ordered Cd<sub>0.5</sub>Zn<sub>0.5</sub> (space group P-6m2), (11-20) slab, 7.3 Å film / revPBE / γ<sub>surf</sub> 0.57 J m-2
baddeleyite-type titanium dioxide (space group P2<sub>1</sub>/c), (0 0 1) slab, 10.0 Å film / LDA (remark: doubtful: it includes the strain energy of another functional's geometry) / γ<sub>surf</sub> 1.24 J m-2; vs experimental value: TiO2 (rutile, P42/mnm): mean surface energy = 2.2 J/m² (surface enthalpy)
MoPt2-type VPt2 (space group Immm), (110) surface, 8.9 Å film / PET-OMat-S (machine-learned potential) / γ<sub>surf</sub> 1.89 J m-2
Co<sub>3</sub>Cu (space group I4/mmm), (1 0 0) slab, 5.2 Å film / MEAM (force field) / γ<sub>surf</sub> 1.94 J m-2
dinickel germanide (Ni<sub>2</sub>Ge) (space group P6<sub>3</sub>/mmc), (10-10) slab, 10.3 Å film / PBEsol / γ<sub>surf</sub> 1.86 J m-2
ZrGeTe<sub>4</sub> (space group Cmc2<sub>1</sub>), (1 1 0) slab, 3.8 Å film / PET-OMat-S (machine-learned potential) / γ<sub>surf</sub> 0.32 J m-2
HfPdSi (space group Pnma), (0 0 1) slab, 15.2 Å film / PET-MAD-S 1.6 (machine-learned potential) / γ<sub>surf</sub> 2.54 J m-2
ordered In<sub>0.5</sub>Ga<sub>0.5</sub>S (space group Pmn2<sub>1</sub>), (1 0 0) slab, 5.7 Å film / WC (remark: doubtful: it includes the strain energy of another functional's geometry) / γ<sub>surf</sub> 0.70 J m-2
Al5P3Sb2 (space group I-4m2), (100) surface, 8.1 Å film / r2SCAN (remark: doubtful: it includes the strain energy of another functional's geometry) / γ<sub>surf</sub> 0.77 J m-2
SrSnS<sub>3</sub> (space group Pnma), (0 1 0) slab, 7.7 Å film / r2SCAN / γ<sub>surf</sub> 0.54 J m-2
TaVO5 (space group P21/m), (010) surface, 5.6 Å film / r²SCAN+rVV10 (remark: doubtful: it includes the strain energy of another functional's geometry) / γ<sub>surf</sub> 0.75 J m-2
ruthenium (Ru), (10-10) slab, 9.3 Å film / PBEsol (remark: doubtful: it includes the strain energy of another functional's geometry) / γ<sub>surf</sub> 3.41 J m-2
ordered W<sub>0.6</sub>Mo<sub>0.4</sub> (space group C2/m), (0 0 1) slab, 5.0 Å film / PW91 (remark: doubtful: it includes the strain energy of another functional's geometry) / γ<sub>surf</sub> 3.25 J m-2
AgCuAl<sub>3</sub> (space group P3m1), (11-20) slab, 8.5 Å film / PET-MAD-S 1.6 (machine-learned potential) / γ<sub>surf</sub> 1.02 J m-2
β-Ga2O3 (space group C2/m), (001) surface, 5.6 Å film / LDA / γ<sub>surf</sub> 1.06 J m-2
HfVSe<sub>4</sub> (space group P2<sub>1</sub>/c), (0 0 1) slab, 8.9 Å film / r2SCAN (remark: doubtful: it includes the strain energy of another functional's geometry) / γ<sub>surf</sub> 0.65 J m-2
ordered Hf<sub>0.5</sub>ZrTi<sub>0.5</sub>N (space group Amm2), (0 1 0) slab, 3.8 Å film / PBEsol / γ<sub>surf</sub> 2.37 J m-2
tantalum nitride (TaN) (space group P6<sub>3</sub>/mmc), (10-10) slab, 7.6 Å film / PBE / γ<sub>surf</sub> 2.16 J m-2
ordered Cd<sub>0.5</sub>Hg<sub>0.5</sub>Te (space group R3m), (11-20) slab, 9.4 Å film / PBE / γ<sub>surf</sub> 0.15 J m-2
CsCl-type cobalt monosilicide (space group Pm-3m), (1 1 0) slab, 9.7 Å film / LDA (remark: doubtful: it includes the strain energy of another functional's geometry) / γ<sub>surf</sub> 1.27 J m-2
ordered SrCaSi<sub>0.5</sub>Ge<sub>0.5</sub> (space group Pmn2<sub>1</sub>), (1 0 0) slab, 7.4 Å film / PBEsol / γ<sub>surf</sub> 0.82 J m-2
gallium antimonide (GaSb), (1 1 0) slab, 13.2 Å film / revPBE (remark: doubtful: it includes the strain energy of another functional's geometry) / γ<sub>surf</sub> 0.36 J m-2
titanium monosilicide (TiSi) (space group Cmmm), (1 0 0) slab, 9.0 Å film / MACE-MPA-0 (machine-learned potential) / γ<sub>surf</sub> 1.80 J m-2
ordered In<sub>0.5</sub>Ga<sub>0.25</sub>Al<sub>0.25</sub>As (space group Cm), (0 1 0) slab, 10.5 Å film / PET-OMAD-S (machine-learned potential) / γ<sub>surf</sub> 0.59 J m-2
trirutile magnesium tantalate, (0 0 1) slab, 4.6 Å film / LDA (remark: doubtful: it includes the strain energy of another functional's geometry) / γ<sub>surf</sub> 3.20 J m-2
ordered Ti<sub>0.5</sub>Zr<sub>0.5</sub>C (space group P4/mmm), (1 1 0) slab, 15.9 Å film / PW91 (remark: doubtful: it includes the strain energy of another functional's geometry) / γ<sub>surf</sub> 1.52 J m-2
tantalum pentoxide (Ta<sub>2</sub>O<sub>5</sub>) (space group Cmmm), (0 1 0) slab, 13.1 Å film / r2SCAN / γ<sub>surf</sub> 0.79 J m-2
Ga2AlNP2 (space group Cm), (010) surface, 7.3 Å film / rSCAN (remark: doubtful: it includes the strain energy of another functional's geometry) / γ<sub>surf</sub> 0.87 J m-2
PtAuSn<sub>8</sub> (space group C222), (0 1 0) slab, 17.6 Å film / r2SCAN / γ<sub>surf</sub> 0.43 J m-2
InAlCTe (space group R3m), (11-20) slab, 5.8 Å film / PBEsol / γ<sub>surf</sub> 0.87 J m-2
germanium dioxide (GeO<sub>2</sub>) (space group I4<sub>1</sub>/amd), (0 0 1) slab, 9.1 Å film / rigid-ion Morse (force field) / γ<sub>surf</sub> 1.64 J m-2
hcp Pb (space group P63/mmc), (0001) surface, 17.5 Å film / MEAM (force field) / γ<sub>surf</sub> 0.35 J m-2; vs experimental value: Pb (Fm-3m): mean surface energy = 0.56 J/m² (generally measured just below the melting point)